Computed values

Formula  Symmetry  Case  Method  Remark  Result
orthorhombic Au2ZnAl2  Pmmn  (010) surface, 10.8 Å thick  r2SCAN  -  work function 4.64 eV
tetragonal SrRhGa3  I4mm  -  PBEsol  -  formation energy per atom -0.55 eV per atom
MgY3Cu8  Cm  neutral Y vacancy (next to 12 Cu, 1 Mg and 3 Y), 36-atom cell  r2SCAN  -  density of states within about 0.4 eV of the Fermi energy 0.571 states/eV per atom
CuCo2As2O8  P-1  -  r2SCAN  -  volume per atom 12.0 Å^3/atom
tetragonal PtCuAl6  P4/mmm  neutral point defect Cu(Al) (site 1 of 3), 32-site supercell  PBEsol  -  density of states within about 0.4 eV of the Fermi energy 0.375 states/eV per atom
tetragonal Pd3Ni3GeSi5  P4mm  neutral point defect V(Ge), relative to the pure elements, supercell of 48 atoms  PBEsol  -  energy of formation 1.05 eV
tetragonal Zr2TiGa2  P4/mbm  (100) surface, 3.5 Å thick  r2SCAN  -  work function 3.93 eV
tetragonal Ba5Sr4Mg  P4/mmm  (101) surface, 17.2 Å thick  r2SCAN  -  surface energy 0.44 J/m²
Ag2ClBr  Fmm2  (100) surface, 11.2 Å film  HSE06  -  ionization potential (IP) 6.97 eV
PtNi2  C2/m  Co substituting for Ni (next to 8 Ni and 4 Pt), 1 in 24  r2SCAN  -  density of states within about 0.4 eV of the Fermi energy 1.051 states/eV per atom; degree of spin polarisation around E_F -68.70 %; total spin magnetic moment of the cell 26.09 μ_B; largest single-site spin moment (m_max) 2.125 μ_B
SiTe2  C2/c  neutral Li interstitial, 36-atom cell, Te-rich  OFR2  doubtful: it includes the strain energy of another functional's geometry  energy of formation -1.29 eV
TiCoCu2  Fmmm  -  EAM (force field)  doubtful: it relaxed to a cell whose proportions differ from the given one's by over 8%  isotropic shear modulus μ (Hill approximation) 25.56 GPa; Young's modulus E in the Hill approximation 71.09 GPa; elastic tensor component C11 122.9 GPa; elastic tensor component C12 118.8 GPa; elastic tensor component C13 93.75 GPa; elastic tensor component C33 121.6 GPa